{"formula": "Hf2 K1 La1 O6", "sg": "P4/mmm, #123", "xc": "DFT (PBEsol)", "lowest optical-branch frequency at the BZ center (negative for an imaginary mode) [cm^-1]": -58.56}
{"formula": "Ti2MnFeIr2Al2", "sg": "P-4m2", "xc": "HSE12", "remark": "doubtful: the cell isn't fully relaxed", "net magnetization [μB per atom]": 0.2}
{"formula": "NiAgIr6", "sg": "P4/mmm", "xc": "r2SCAN meta-GGA", "D_calc [g/cm³]": 19.26, "average nearest-neighbor distance [Å]": 2.676, "length of lattice vector a [Å]": 3.845, "c-axis lattice parameter [Å]": 7.696, "mean bond length between the Ni site and its 12 nearest neighbours [Å]": 2.681}
{"formula": "As5 P1", "case": "free-standing 2D crystal, biaxial in-plane strain ε = +3%", "xc": "MACE-MPA-0 (machine-learned potential)", "lowest optical-branch frequency at the BZ center (negative for an imaginary mode) [cm^-1]": 20.52}
{"formula": "Al1 Ca1 Cu1 Se3", "sg": "Cm, #8", "xc": "SevenNet-l3i5 (machine-learned potential)", "lowest optical-branch frequency at the BZ center (negative for an imaginary mode) [cm^-1]": 42.75}
{"formula": "C4H4Cl2", "sg": "P-1, #2", "case": "P = 3 GPa", "xc": "PBEsol+D3", "electron effective mass [m0]": 0.96}
{"formula": "Ga2 La1 Mg5", "sg": "Immm, #71", "xc": "PET-OMAD-S (machine-learned potential)", "mean atomic volume [Å^3/atom]": 23}
{"formula": "Hg1 N2", "sg": "C2/m, #12", "case": "P = 2 GPa", "xc": "DFT (PBEsol)", "remark": "doubtful: the cells may differ in a second way, such as a distortion that only some of them made, so their differences needn't come from the stated change", "mean atomic volume [Å^3/atom]": 18}
{"formula": "Ni1 Sb2 W1", "sg": "P63/mmc, #194", "xc": "DFT (PBEsol)", "bulk modulus K [GPa]": 145}
{"formula": "Ta4AlSn", "sg": "I422", "xc": "DFT-LDA", "enthalpy of formation [eV atom⁻¹]": 0.1}
{"formula": "Ag1 Ba1 Sb1", "sg": "P-6m2, #187", "xc": "PBEsol+D3(BJ)", "theoretical E_gap [eV]": 0.0}
{"formula": "Co1 Rh3 S4 Sb4", "sg": "R3, #146", "xc": "PET-OMat-S (machine-learned potential)", "enthalpy of formation [eV atom⁻¹]": -0.5}
{"formula": "MgHg3STe3", "sg": "Amm2", "xc": "PET-OMat-S (machine-learned potential)", "enthalpy of formation [eV atom⁻¹]": -0.3}
{"formula": "Ag1 Cl6 Cu1", "sg": "R-3, #148", "case": "P = 3 GPa", "xc": "HSE06 hybrid DFT", "remark": "doubtful", "theoretical E_gap [eV]": 0.3}
{"formula": "CoNi2Al3", "sg": "P-3m1", "xc": "HSE06 hybrid DFT", "theoretical E_gap [eV]": 0.0}
{"formula": "Ga1 Hg2 Na1 S4", "sg": "I-42m, #121", "xc": "revTPSS", "theoretical minimum direct band gap [eV]": 0.868}